Zn₂CaN₂ (space group P3̄m1, no. 164), temperature: 300, mass of: Ca, mass: 173.0 / Boltzmann equation in PET-MAD, on a structure that the potential relaxed and DFT didn't, with Ca's mass set to 173 / mean lattice thermal conductivity at 300 K by the Boltzmann equation in a learned potential, with one element's mass changed 7.95 W/(m K) / lattice thermal conductivity in its best direction at 300 K by the Boltzmann equation in a learned potential, with one element's mass changed 8.78 W/(m K) / lattice thermal conductivity in its worst direction at 300 K by the Boltzmann equation in a learned potential, with one element's mass changed 6.30 W/(m K) / ratio of the best direction's lattice thermal conductivity to the worst's at 300 K by the Boltzmann equation in a learned potential, with one element's mass changed 1.39 / mean lattice thermal conductivity with one isotope of each element at 300 K by the Boltzmann equation in a learned potential, with one element's mass changed 8.23 W/(m K) / mean width of the phonons, as a share of their frequency, at 300 K by the Boltzmann equation in a learned potential, with one element's mass changed 2.4 %
CsTaB2O6 (space group R-3m), temperature: 300, mass of: Cs, mass: 39.1 / Boltzmann equation in PET-MAD, on a structure that the potential relaxed and DFT didn't, with Cs's mass set to 39.1 / mean lattice thermal conductivity at 300 K by the Boltzmann equation in a learned potential, with one element's mass changed 1.64 W/(m K) / lattice thermal conductivity in its best direction at 300 K by the Boltzmann equation in a learned potential, with one element's mass changed 2.21 W/(m K) / lattice thermal conductivity in its worst direction at 300 K by the Boltzmann equation in a learned potential, with one element's mass changed 0.49 W/(m K) / ratio of the best direction's lattice thermal conductivity to the worst's at 300 K by the Boltzmann equation in a learned potential, with one element's mass changed 4.55 / mean lattice thermal conductivity with one isotope of each element at 300 K by the Boltzmann equation in a learned potential, with one element's mass changed 1.65 W/(m K) / mean width of the phonons, as a share of their frequency, at 300 K by the Boltzmann equation in a learned potential, with one element's mass changed 7.0 %
potassium metagallate (space group Pna2₁, no. 33), temperature: 300, mass of: K, mass: 85.5 / Boltzmann equation in PET-MAD, on a structure that the potential relaxed and DFT didn't, with K's mass set to 85.5 / mean lattice thermal conductivity at 300 K by the Boltzmann equation in a learned potential, with one element's mass changed 1.24 W/(m K) / lattice thermal conductivity in its best direction at 300 K by the Boltzmann equation in a learned potential, with one element's mass changed 1.51 W/(m K) / lattice thermal conductivity in its worst direction at 300 K by the Boltzmann equation in a learned potential, with one element's mass changed 0.96 W/(m K) / ratio of the best direction's lattice thermal conductivity to the worst's at 300 K by the Boltzmann equation in a learned potential, with one element's mass changed 1.57 / mean lattice thermal conductivity with one isotope of each element at 300 K by the Boltzmann equation in a learned potential, with one element's mass changed 1.25 W/(m K) / mean width of the phonons, as a share of their frequency, at 300 K by the Boltzmann equation in a learned potential, with one element's mass changed 7.8 %
TaK₂SbO₆ (space group Fm3̄m, no. 225), temperature: 300, grain: 20, mass of: Sb, mass: 27.0 / Boltzmann equation in PET-MAD, on a structure that the potential relaxed and DFT didn't, with Sb's mass set to 27 / mean lattice thermal conductivity at 300 K by the Boltzmann equation in a learned potential, with one element's mass changed 20.06 W/(m K) / lattice thermal conductivity in its best direction at 300 K by the Boltzmann equation in a learned potential, with one element's mass changed 20.06 W/(m K) / lattice thermal conductivity in its worst direction at 300 K by the Boltzmann equation in a learned potential, with one element's mass changed 20.06 W/(m K) / ratio of the best direction's lattice thermal conductivity to the worst's at 300 K by the Boltzmann equation in a learned potential, with one element's mass changed 1.00 / mean lattice thermal conductivity with one isotope of each element at 300 K by the Boltzmann equation in a learned potential, with one element's mass changed 20.2 W/(m K) / mean width of the phonons, as a share of their frequency, at 300 K by the Boltzmann equation in a learned potential, with one element's mass changed 0.8 %
Sn₇Mg₁₂Ca₂ (space group P6̄, no. 174), temperature: 300, mass of: Ca, mass: 173.0 / Boltzmann equation in PET-MAD, on a structure that the potential relaxed and DFT didn't, with Ca's mass set to 173 / mean lattice thermal conductivity at 300 K by the Boltzmann equation in a learned potential, with one element's mass changed 0.70 W/(m K) / lattice thermal conductivity in its best direction at 300 K by the Boltzmann equation in a learned potential, with one element's mass changed 1.03 W/(m K) / lattice thermal conductivity in its worst direction at 300 K by the Boltzmann equation in a learned potential, with one element's mass changed 0.54 W/(m K) / ratio of the best direction's lattice thermal conductivity to the worst's at 300 K by the Boltzmann equation in a learned potential, with one element's mass changed 1.90 / mean lattice thermal conductivity with one isotope of each element at 300 K by the Boltzmann equation in a learned potential, with one element's mass changed 0.72 W/(m K) / mean width of the phonons, as a share of their frequency, at 300 K by the Boltzmann equation in a learned potential, with one element's mass changed 2.9 %
Th₃Li₂Sb₂O₄ (space group I4/mmm, no. 139), temperature: 300, mass of: Sb, mass: 74.9 / Boltzmann equation in PET-MAD, on a structure that the potential relaxed and DFT didn't, with Sb's mass set to 74.9 / mean lattice thermal conductivity at 300 K by the Boltzmann equation in a learned potential, with one element's mass changed 6.43 W/(m K) / lattice thermal conductivity in its best direction at 300 K by the Boltzmann equation in a learned potential, with one element's mass changed 8.23 W/(m K) / lattice thermal conductivity in its worst direction at 300 K by the Boltzmann equation in a learned potential, with one element's mass changed 2.82 W/(m K) / ratio of the best direction's lattice thermal conductivity to the worst's at 300 K by the Boltzmann equation in a learned potential, with one element's mass changed 2.92 / mean lattice thermal conductivity with one isotope of each element at 300 K by the Boltzmann equation in a learned potential, with one element's mass changed 6.62 W/(m K) / mean width of the phonons, as a share of their frequency, at 300 K by the Boltzmann equation in a learned potential, with one element's mass changed 1.6 %